With r²SCAN, we obtain for LuPtIn (space group P-62m, #189) a lutetium 5d density of states at the Fermi energy per eV per lutetium atom of 0.87, a lutetium 4f density of states at the Fermi energy per eV per lutetium atom of 0.004, a platinum 5d density of states at the Fermi energy per eV per platinum atom of 0.22, an indium 5s density of states at the Fermi energy per eV per indium atom of 0.023 and an indium 5p density of states at the Fermi energy per eV per indium atom of 0.70.
With r²SCAN, we obtain for Ba2Sr2Pt3 (space group C2/m) a barium 5d density of states at the Fermi energy per eV per barium atom of 0.33, a strontium 4d density of states at the Fermi energy per eV per strontium atom of 0.42 and a platinum 5d density of states at the Fermi energy per eV per platinum atom of 0.072.
With r²SCAN, we obtain for Nb2Mo2C3 (space group C2/m) a niobium 4d density of states at the Fermi energy per eV per niobium atom of 0.58, a molybdenum 4d density of states at the Fermi energy per eV per molybdenum atom of 0.83 and a carbon 2p density of states at the Fermi energy per eV per carbon atom of 0.11.
Calculations on Y3Zn4Sn4 (space group Immm) with r²SCAN yield an yttrium 4d density of states at the Fermi energy per eV per yttrium atom of 0.67, a zinc 3d density of states at the Fermi energy per eV per zinc atom of 0.008, a tin 5s density of states at the Fermi energy per eV per tin atom of 0.011 and a tin 5p density of states at the Fermi energy per eV per tin atom of 0.14.
Calculations on YTi4Co5 (space group P4/mmm, #123) with r²SCAN yield an yttrium 4d density of states at the Fermi energy per eV per yttrium atom of 0.48, a titanium 3d density of states at the Fermi energy per eV per titanium atom of 0.64 and a cobalt 3d density of states at the Fermi energy per eV per cobalt atom of 0.19.
With r²SCAN, we obtain for HfZr2Ni2Pd2As4 (space group Pm, #6) a hafnium 5d density of states at the Fermi energy per eV per hafnium atom of 0.16, a zirconium 4d density of states at the Fermi energy per eV per zirconium atom of 0.17, a nickel 3d density of states at the Fermi energy per eV per nickel atom of 0.15, a palladium 4d density of states at the Fermi energy per eV per palladium atom of 0.063, an arsenic 4s density of states at the Fermi energy per eV per arsenic atom of 0.004 and an arsenic 4p density of states at the Fermi energy per eV per arsenic atom of 0.065.
With r²SCAN, we obtain for NbPdPt6 (space group Fmmm, #69) a niobium 4d density of states at the Fermi energy per eV per niobium atom of 0.43, a palladium 4d density of states at the Fermi energy per eV per palladium atom of 0.56 and a platinum 5d density of states at the Fermi energy per eV per platinum atom of 0.60.
With r²SCAN, we obtain for Sr2Mg3ZnGe4 (space group P-4m2) a strontium 4d density of states at the Fermi energy per eV per strontium atom of 0.11, a zinc 3d density of states at the Fermi energy per eV per zinc atom of 0.010, a germanium 4s density of states at the Fermi energy per eV per germanium atom of 0.028 and a germanium 4p density of states at the Fermi energy per eV per germanium atom of 0.37.
With r²SCAN, we obtain for TaNb4V (space group P-3m1) a tantalum 5d density of states at the Fermi energy per eV per tantalum atom of 0.71, a niobium 4d density of states at the Fermi energy per eV per niobium atom of 0.89 and a vanadium 3d density of states at the Fermi energy per eV per vanadium atom of 0.94.
Calculations on Ta2MnPt9 (space group P4/mmm) with r²SCAN yield a tantalum 5d density of states at the Fermi energy per eV per tantalum atom of 0.18, a manganese 3d density of states at the Fermi energy per eV per manganese atom of 0.011 and a platinum 5d density of states at the Fermi energy per eV per platinum atom of 0.046.
Calculations on SrCa3Ni (space group P-1, #2) with r2SCAN+rVV10 yield a strontium 4d density of states at the Fermi energy per eV per strontium atom of 0.73, a calcium 3d density of states at the Fermi energy per eV per calcium atom of 0.52 and a nickel 3d density of states at the Fermi energy per eV per nickel atom of 0.37.
Calculations on Zr4PdZn (space group P4/mmm, #123) with r²SCAN yield a zirconium 4d density of states at the Fermi energy per eV per zirconium atom of 0.70, a palladium 4d density of states at the Fermi energy per eV per palladium atom of 0.20 and a zinc 3d density of states at the Fermi energy per eV per zinc atom of 0.012.
With r²SCAN, we obtain for Ba2PdTaO6 (space group Fm-3m, #225) a barium 5d density of states at the Fermi energy per eV per barium atom of 0.002, a palladium 4d density of states at the Fermi energy per eV per palladium atom of 0.53, a tantalum 5d density of states at the Fermi energy per eV per tantalum atom of 0.044 and an oxygen 2p density of states at the Fermi energy per eV per oxygen atom of 0.096.
With r²SCAN, we obtain for Y2NiRh3 (space group R-3m, #166) an yttrium 4d density of states at the Fermi energy per eV per yttrium atom of 0.45, a nickel 3d density of states at the Fermi energy per eV per nickel atom of 0.81 and a rhodium 4d density of states at the Fermi energy per eV per rhodium atom of 0.58.
Calculations on Rh4Pt3 (space group Imm2) with r²SCAN yield a rhodium 4d density of states at the Fermi energy per eV per rhodium atom of 1.62 and a platinum 5d density of states at the Fermi energy per eV per platinum atom of 1.18.
Calculations on Zr5Pb3Sn (space group P63/mcm) with r²SCAN yield a zirconium 4d density of states at the Fermi energy per eV per zirconium atom of 0.73, a lead 6s density of states at the Fermi energy per eV per lead atom of 0.009, a lead 6p density of states at the Fermi energy per eV per lead atom of 0.10, a tin 5s density of states at the Fermi energy per eV per tin atom of 0.012 and a tin 5p density of states at the Fermi energy per eV per tin atom of 0.22.
With r²SCAN, we obtain for MgTaNi2 (space group P4/mmm, #123) a tantalum 5d density of states at the Fermi energy per eV per tantalum atom of 1.00 and a nickel 3d density of states at the Fermi energy per eV per nickel atom of 0.58.
With r²SCAN, we obtain for SrLaNi2Sn4 (space group Amm2) a strontium 4d density of states at the Fermi energy per eV per strontium atom of 0.29, a lanthanum 5d density of states at the Fermi energy per eV per lanthanum atom of 0.60, a lanthanum 4f density of states at the Fermi energy per eV per lanthanum atom of 0.085, a nickel 3d density of states at the Fermi energy per eV per nickel atom of 0.52, a tin 5s density of states at the Fermi energy per eV per tin atom of 0.044 and a tin 5p density of states at the Fermi energy per eV per tin atom of 0.28.
With r²SCAN, we obtain for Ca3Mg2In (space group Cmmm, #65) a calcium 3d density of states at the Fermi energy per eV per calcium atom of 0.57, an indium 5s density of states at the Fermi energy per eV per indium atom of 0.030 and an indium 5p density of states at the Fermi energy per eV per indium atom of 0.52.
With r²SCAN, we obtain for Zr2IrAu (space group P4/mmm) a zirconium 4d density of states at the Fermi energy per eV per zirconium atom of 1.15, an iridium 5d density of states at the Fermi energy per eV per iridium atom of 0.50 and a gold 5d density of states at the Fermi energy per eV per gold atom of 0.12.
With r2SCAN+rVV10, we obtain for La4BiAsTe2 (space group P2/m, #10) a lanthanum 5d density of states at the Fermi energy per eV per lanthanum atom of 0.70, a lanthanum 4f density of states at the Fermi energy per eV per lanthanum atom of 0.12, a bismuth 6s density of states at the Fermi energy per eV per bismuth atom of 0.002, a bismuth 6p density of states at the Fermi energy per eV per bismuth atom of 0.097, an arsenic 4s density of states at the Fermi energy per eV per arsenic atom of 0.003 and an arsenic 4p density of states at the Fermi energy per eV per arsenic atom of 0.057.
Calculations on Zr3Ta2Ga3 (space group P63/mcm, #193) with r²SCAN yield a zirconium 4d density of states at the Fermi energy per eV per zirconium atom of 0.38, a tantalum 5d density of states at the Fermi energy per eV per tantalum atom of 0.63, a gallium 4s density of states at the Fermi energy per eV per gallium atom of 0.005 and a gallium 4p density of states at the Fermi energy per eV per gallium atom of 0.15.
Calculations on Y3NiZn3 (space group Imm2, #44) with r²SCAN yield an yttrium 4d density of states at the Fermi energy per eV per yttrium atom of 1.10, a nickel 3d density of states at the Fermi energy per eV per nickel atom of 0.40 and a zinc 3d density of states at the Fermi energy per eV per zinc atom of 0.012.
Calculations on Ca2NiPdN (space group P4/mmm, #123) with r²SCAN yield a calcium 3d density of states at the Fermi energy per eV per calcium atom of 0.15, a nickel 3d density of states at the Fermi energy per eV per nickel atom of 0.83, a palladium 4d density of states at the Fermi energy per eV per palladium atom of 0.050 and a nitrogen 2p density of states at the Fermi energy per eV per nitrogen atom of 0.47.